First-principles data

CCl2F2 (space group Fdd2), at 4 GPa by r²SCAN+D3(BJ) (remark: doubtful) → directionally averaged hole effective mass (harmonic mean) 5.161 m_e